r2SCAN meta-GGA gives an O atom (bonded to 1 In and 2 Ga; 2.99 Å from the defect) at an O vacancy holding one H (charge -1; as H on metal; the missing O was bonded to 3 In and 1 Ga; nearest metals In at 1.6 Å, Ga at 1.7 Å, In at 2.4 Å, In at 2.4 Å and Ga at 3.6 Å) in a-InGaO (In:Ga = 1:1) (remark: such values missed their lab check; a learned potential made the glass; metals trap two of the electrons, and in HSE06 such forms are almost never as stable as charge +1) a C_Q(¹⁷O) of 6.28 MHz and a η (EFG) of 0.45.
HSE06 on r²SCAN geometries gives an O atom (neighbours Ga at 1.82 Å (which has 5 O), Ga at 1.82 Å (4 O), Zn at 1.98 Å (4 O); 2.67 Å from the defect) at interstitial H (charge -1; as H on metal; nearest metals Ga at 1.5 Å, Zn at 2.4 Å, Ga at 2.5 Å, Ga at 2.9 Å and Ga at 3.3 Å) in a-GaZnO (Ga:Zn = 2:1) (remark: such values missed their lab check; a learned potential made the glass; usually not the lowest form at this charge) a C_Q(¹⁷O) of 5.52 MHz and a η (EFG) of 0.85.
r²SCAN with semicore states gives an O atom (bonded to 3 In and 1 Zn at 2.12 to 2.15 Å) in amorphous indium gallium zinc oxide with an atomic ratio of In:Ga:Zn = 4:1:1 (undefected host, quenched structure no. 5) (remark: such values missed their lab check; a learned potential made the glass) a C_Q(¹⁷O) of 2.41 MHz.
r2SCAN meta-GGA gives an O atom (bonded to 3 In and 1 Zn; 2.69 Å from the defect) at an O vacancy holding two H (charge +2; as one H on metal and a hydroxyl; the missing O was bonded to 4 In; nearest metals In at 2.2 Å, In at 2.2 Å, In at 2.5 Å, Zn at 3.0 Å and In at 3.1 Å) in amorphous indium gallium zinc oxide with an atomic ratio of In:Ga:Zn = 2:1:3 (remark: such values missed their lab check; a learned potential made the glass; includes a lasting rearrangement of the glass) a C_Q(¹⁷O) of -1.79 MHz and a η (EFG) of 0.79.
LAK on r²SCAN geometries predicts that an O atom (bonded to 1 Ga and 3 Zn; 3.16 Å from the defect) at an O vacancy with one H 3.7 Å away (charge -1; as H on metal; the missing O was bonded to 2 Ga and 1 Zn; the metals nearest to the vacant site are Zn at 1.4 Å, In at 1.9 Å, Zn at 2.3 Å, Ga at 3.0 Å and Zn at 3.3 Å) in amorphous indium gallium zinc oxide with an atomic ratio of In:Ga:Zn = 1:1:2 (remark: such values missed their lab check; a learned potential made the glass; metals trap two of the electrons, and in HSE06 such forms are almost never as stable as charge +1) has a C_Q(¹⁷O) of -3.49 MHz.
HSE06 on r²SCAN geometries predicts that an O atom (bonded to 3 In and 1 Ga; 3.95 Å from the defect) at interstitial H (charge +1; as a hydroxyl; nearest metals Zn at 2.5 Å, In at 2.8 Å, In at 2.9 Å, In at 3.0 Å and In at 3.0 Å) in amorphous In-Ga-Zn oxide (In:Ga:Zn = 10:1:1) (remark: such values missed their lab check; a learned potential made the glass; the structure isn't a minimum in HSE06; includes a lasting rearrangement of the glass) has a C_Q(¹⁷O) of -2.63 MHz.
LAK on r²SCAN geometries gives an O atom (bonded to 2 In, 1 Ga and 1 Zn; 3.94 Å from the defect) at an O vacancy with one H 2.7 Å away (charge -1; as H on metal; the missing O was bonded to 1 In and 3 Zn; the metals nearest to the vacant site are Zn at 1.6 Å, Zn at 1.8 Å, In at 2.0 Å, Zn at 2.2 Å and Zn at 3.1 Å) in amorphous indium gallium zinc oxide with an atomic ratio of In:Ga:Zn = 5:1:6 (remark: such values missed their lab check; a learned potential made the glass; it may ionize in a larger cell; metals trap two of the electrons, and in HSE06 such forms are almost never as stable as charge +1) a C_Q(¹⁷O) of 3.23 MHz.
HSE06 on r²SCAN geometries predicts that an O atom (bonded to 3 Ga; 2.29 Å from the defect) at interstitial H (charge -1; as a hydroxyl; nearest metals Ga at 2.4 Å, Ga at 2.5 Å, Ga at 2.8 Å, Ga at 3.0 Å and Ga at 3.0 Å) in amorphous Ga2O3 (remark: such values missed their lab check; a learned potential made the glass; metals trap two of the electrons; includes a lasting rearrangement of the glass) has a C_Q(¹⁷O) of 5.99 MHz.
LAK on r²SCAN geometries predicts that an O atom (bonded to 1 In and 3 Ga at 1.88 to 2.40 Å) in amorphous indium gallium zinc oxide with an atomic ratio of In:Ga:Zn = 2:3:1 (undefected host, quenched structure no. 3) (remark: such values missed their lab check; a learned potential made the glass) has a C_Q(¹⁷O) of 3.12 MHz.
LAK on r²SCAN geometries gives an O atom (bonded to 2 In and 1 Zn; 2.87 Å from the defect) at interstitial H (charge -1; as H on metal; nearest metals Zn at 1.7 Å, In at 2.0 Å, Zn at 2.5 Å, Zn at 3.2 Å and In at 3.3 Å) in a-InZnO (In:Zn = 5:1) (remark: such values missed their lab check; a learned potential made the glass; usually not the lowest form at this charge) a C_Q(¹⁷O) of 3.73 MHz.
r2SCAN meta-GGA predicts that an O atom (bonded to 1 In and 2 Ga; to 1 In, 1 Ga and 1 Zn without the defect; 3.44 Å from the defect) at interstitial H (charge -1; as a hydroxyl; nearest metals Zn at 2.4 Å, Ga at 2.5 Å, Zn at 2.6 Å, Ga at 2.6 Å and In at 3.1 Å) in amorphous indium gallium zinc oxide with an atomic ratio of In:Ga:Zn = 1:4:1 (remark: such values missed their lab check; a learned potential made the glass; metals trap two of the electrons, and in HSE06 such forms are almost never as stable as charge +1; includes a lasting rearrangement of the glass) has a C_Q(¹⁷O) of 6.04 MHz and a η (EFG) of 0.23.
HSE06 on r²SCAN geometries gives an O atom (bonded to 2 Ga and 1 Zn; to 3 Ga and 1 Zn without the defect; 3.45 Å from the defect) at an O vacancy (charge +2; the missing O was bonded to 1 Ga and 2 Zn; nearest metals Zn at 1.9 Å, Ga at 2.2 Å, Zn at 2.6 Å, Ga at 3.2 Å and Ga at 3.9 Å) in a-GaZnO (Ga:Zn = 1:2) (remark: such values missed their lab check; a learned potential made the glass; includes a lasting rearrangement of the glass) a C_Q(¹⁷O) of 5.36 MHz.
LAK on r²SCAN geometries predicts that an O atom (bonded to 1 Ga and 3 Zn; 3.89 Å from the defect) at interstitial H (charge +1; as a hydroxyl; nearest metals Zn at 2.2 Å, Ga at 2.3 Å, Zn at 2.4 Å, Zn at 2.6 Å and Ga at 2.6 Å) in a-GaZnO (Ga:Zn = 1:1) (remark: such values missed their lab check; a learned potential made the glass) has a C_Q(¹⁷O) of 2.85 MHz.
LAK on r²SCAN geometries predicts that an O atom (bonded to 3 In, 1 Ga and 1 Zn at 1.90 to 2.60 Å) in amorphous indium gallium zinc oxide with an atomic ratio of In:Ga:Zn = 2:1:1 (undefected host, quenched structure no. 8) (remark: such values missed their lab check; a learned potential made the glass; the sign means little, as η is near 1) has a C_Q(¹⁷O) of 1.50 MHz.
r2SCAN meta-GGA predicts that an O atom (bonded to 1 In, 2 Ga and 1 Zn; 2.59 Å from the defect) at an O vacancy holding one H (charge -1; as H on metal; the missing O was bonded to 2 Ga and 1 Zn; nearest metals Ga at 1.5 Å, Ga at 1.5 Å, Zn at 2.0 Å, Zn at 3.8 Å and In at 3.8 Å) in amorphous InGaZnO4 (remark: such values missed their lab check; a learned potential made the glass; metals trap two of the electrons, and in HSE06 such forms are almost never as stable as charge +1) has a C_Q(¹⁷O) of 3.87 MHz and a η (EFG) of 0.89.
LAK on r²SCAN geometries predicts that an O atom (bonded to 2 In and 1 Zn; to 3 In and 1 Zn without the defect; 2.45 Å from the defect) at an O vacancy (charge +2; the missing O was bonded to 3 In; nearest metals In at 2.5 Å, In at 2.6 Å, In at 3.0 Å, Zn at 3.2 Å and Zn at 3.4 Å) in amorphous In-Ga-Zn oxide (In:Ga:Zn = 3:1:2) (remark: such values missed their lab check; a learned potential made the glass) has a C_Q(¹⁷O) of 5.13 MHz.
HSE06 on r²SCAN geometries predicts that an O atom (bonded to 3 Ga; 3.81 Å from the defect) at interstitial H (charge -1; as a hydroxyl; nearest metals Ga at 2.4 Å, Ga at 2.5 Å, Ga at 2.5 Å, Ga at 2.6 Å and Zn at 2.6 Å) in a-GaZnO (Ga:Zn = 5:1) (remark: such values missed their lab check; a learned potential made the glass; metals trap two of the electrons; includes a lasting rearrangement of the glass) has a C_Q(¹⁷O) of 5.40 MHz.
HSE06 on r²SCAN geometries gives an O atom (bonded to 2 In and 2 Zn; 3.45 Å from the defect) at an O vacancy holding two H (charge +2; as one H on metal and a hydroxyl; the missing O was bonded to 1 In and 3 Zn; nearest metals Zn at 1.7 Å, In at 1.9 Å, Zn at 2.2 Å, Zn at 2.7 Å and In at 3.3 Å) in amorphous In-Zn oxide (In:Zn = 1:2) (remark: such values missed their lab check; a learned potential made the glass) a C_Q(¹⁷O) of -3.10 MHz.
LAK on r²SCAN geometries predicts that an O atom (bonded to 3 In and 1 Ga; 2.73 Å from the defect) at an O vacancy with one H 2.8 Å away (charge -1; as H on metal; the missing O was bonded to 2 In and 2 Ga; the metals nearest to the vacant site are In at 1.8 Å, Ga at 1.9 Å, In at 2.2 Å, Ga at 2.5 Å and Ga at 3.6 Å) in a-InGaO (In:Ga = 2:1) (remark: such values missed their lab check; a learned potential made the glass; metals trap two of the electrons, and in HSE06 such forms are almost never as stable as charge +1; includes a lasting rearrangement of the glass) has a C_Q(¹⁷O) of 3.30 MHz.
HSE06 on r²SCAN geometries predicts that an O atom (bonded to 2 In and 2 Zn; 3.80 Å from the defect) at an O vacancy (charge +2; the missing O was bonded to 3 In and 1 Zn; nearest metals Zn at 2.2 Å, In at 2.4 Å, In at 2.5 Å, In at 2.6 Å and In at 3.0 Å) in amorphous In-Ga-Zn oxide (In:Ga:Zn = 5:1:3) (remark: such values missed their lab check; a learned potential made the glass; the sign means little, as η is near 1) has a C_Q(¹⁷O) of -2.70 MHz.
r2SCAN meta-GGA gives an O atom (of a hydroxyl; neighbours Ga at 1.88 Å (which has 4 O), Zn at 2.07 Å (5 O); H at 0.969 Å; 0.97 Å from the defect) at interstitial H (charge +1; as a hydroxyl; nearest metals Ga at 2.4 Å, Zn at 2.5 Å, Ga at 2.8 Å, Zn at 2.9 Å and Ga at 3.1 Å) in amorphous indium gallium zinc oxide with an atomic ratio of In:Ga:Zn = 3:2:1 (remark: such values missed their lab check; a learned potential made the glass; the sign means little, as η is near 1) a C_Q(¹⁷O) of -6.53 MHz and a η (EFG) of 0.92.
r2SCAN meta-GGA predicts that an O atom (bonded to 4 Zn; 3.05 Å from the defect) at an O vacancy holding one H (charge +1; as H on metal; the missing O was bonded to 4 Zn; nearest metals Zn at 1.9 Å, Zn at 1.9 Å, Zn at 2.1 Å, Zn at 2.6 Å and Zn at 3.2 Å) in a-InZnO (In:Zn = 1:5) (remark: such values missed their lab check; a learned potential made the glass) has a C_Q(¹⁷O) of -2.19 MHz and a η (EFG) of 0.74.
LAK on r²SCAN geometries gives an O atom (bonded to 3 In and 1 Ga at 1.87 to 2.35 Å) in amorphous indium gallium zinc oxide with an atomic ratio of In:Ga:Zn = 2:1:2 (undefected host, quenched structure no. 6) (remark: such values missed their lab check; a learned potential made the glass) a C_Q(¹⁷O) of -4.26 MHz.
LAK on r²SCAN geometries predicts that an O atom (neighbours Ga at 1.95 Å (which has 3 O), Ga at 2.00 Å (5 O), In at 2.10 Å (3 O), In at 2.58 Å (5 O); 2.59 Å from the defect) at an O vacancy holding one H (charge -1; as H on metal; the missing O was bonded to 1 In and 2 Ga; nearest metals In at 1.8 Å, Ga at 2.0 Å, Ga at 2.2 Å, Ga at 3.3 Å and Ga at 3.5 Å) in a-InGaO (In:Ga = 1:5) (remark: such values missed their lab check; a learned potential made the glass; metals trap two of the electrons, and in HSE06 such forms are almost never as stable as charge +1) has a C_Q(¹⁷O) of 4.24 MHz and a η (EFG) of 0.36.
r2SCAN meta-GGA gives an O atom (bonded to 3 In; 3.85 Å from the defect) at an O vacancy (charge 0; the missing O was bonded to 3 In; nearest metals In at 1.9 Å, In at 2.0 Å, In at 2.3 Å, In at 2.5 Å and In at 3.4 Å) in amorphous In2O3 (remark: such values missed their lab check; a learned potential made the glass; it may ionize in a larger cell; includes a lasting rearrangement of the glass) a C_Q(¹⁷O) of 3.81 MHz and a η (EFG) of 0.53.
HSE06 on r²SCAN geometries gives an O atom (bonded to 3 In and 1 Zn; 3.42 Å from the defect) at interstitial H (charge -1; as a hydroxyl; nearest metals Zn at 2.2 Å, In at 2.3 Å, In at 2.4 Å, In at 2.6 Å and Zn at 2.7 Å) in a-InZnO (In:Zn = 2:1) (remark: such values missed their lab check; a learned potential made the glass; it may ionize in a larger cell; metals trap two of the electrons, and in HSE06 such forms are almost never as stable as charge +1; includes a lasting rearrangement of the glass) a C_Q(¹⁷O) of 2.57 MHz.
LAK on r²SCAN geometries predicts that an O atom (bonded to 2 In and 1 Ga; 2.52 Å from the defect) at an O vacancy with one H 3.9 Å away (charge -1; as H on metal; the missing O was bonded to 2 In and 1 Zn; the metals nearest to the vacant site are Ga at 1.1 Å, Zn at 1.8 Å, Zn at 2.0 Å, In at 3.3 Å and Zn at 3.4 Å) in amorphous indium gallium zinc oxide with an atomic ratio of In:Ga:Zn = 3:1:1 (remark: such values missed their lab check; a learned potential made the glass; it may ionize in a larger cell; metals trap two of the electrons, and in HSE06 such forms are almost never as stable as charge +1) has a C_Q(¹⁷O) of 4.94 MHz.
r2SCAN meta-GGA predicts that an O atom (bonded to 2 In and 1 Ga; 2.94 Å from the defect) at an O vacancy (charge 0; the missing O was bonded to 1 In and 2 Ga; nearest metals Ga at 1.2 Å, In at 2.2 Å, Ga at 2.6 Å, Ga at 2.8 Å and Ga at 3.5 Å) in a-InGaO (In:Ga = 1:2) (remark: such values missed their lab check; a learned potential made the glass; the sign means little, as η is near 1) has a C_Q(¹⁷O) of -4.89 MHz and a η (EFG) of 0.91.
r2SCAN meta-GGA gives an O atom (of a hydroxyl; neighbours Zn at 2.04 Å (which has 4 O), Zn at 2.07 Å (4 O), In at 2.31 Å (6 O); H at 1.005 Å; 1.01 Å from the defect) at interstitial H (charge +1; as a hydroxyl; nearest metals Zn at 2.2 Å, Zn at 2.5 Å, In at 2.7 Å, In at 2.8 Å and Zn at 2.8 Å) in a-InZnO (In:Zn = 1:3) (remark: such values missed their lab check; a learned potential made the glass; the sign means little, as η is near 1) a C_Q(¹⁷O) of -3.41 MHz and a η (EFG) of 0.92.
r²SCAN with semicore states predicts that an O atom (bonded to 4 Zn at 1.95 to 2.02 Å) (the lower in coupling of 2 such) in a-GaZnO (Ga:Zn = 1:5) (undefected host, quenched structure no. 3) (remark: such values missed their lab check; a learned potential made the glass) has a C_Q(¹⁷O) of 2.12 MHz.
r2SCAN meta-GGA gives an O atom (bonded to 1 In, 1 Ga and 1 Zn; 3.30 Å from the defect) at an O vacancy (charge +2; the missing O was bonded to 1 In, 1 Ga and 1 Zn; nearest metals Zn at 2.5 Å, In at 2.8 Å, Ga at 2.9 Å, Ga at 3.2 Å and Zn at 3.3 Å) in amorphous indium gallium zinc oxide with an atomic ratio of In:Ga:Zn = 1:2:1 (remark: such values missed their lab check; a learned potential made the glass) a C_Q(¹⁷O) of 4.90 MHz and a η (EFG) of 0.41.
HSE06 on r²SCAN geometries predicts that an O atom (bonded to 2 In and 2 Zn; 3.47 Å from the defect) at an O vacancy (charge 0; the missing O was bonded to 1 In, 1 Ga and 2 Zn; nearest metals In at 1.5 Å, Zn at 1.8 Å, Ga at 2.0 Å, Zn at 2.5 Å and Ga at 3.6 Å) in amorphous indium gallium zinc oxide with an atomic ratio of In:Ga:Zn = 1:3:2 (remark: such values missed their lab check; a learned potential made the glass) has a C_Q(¹⁷O) of 2.06 MHz.